First-principles data

| crystal | space group | functional | density of states N(E) averaged over approximately EF ± 0.4 eV [states/eV per atom] |
|---|---|---|---|
| tetragonal CrMo3 | P4/mmm | OFR2 | 0.715 |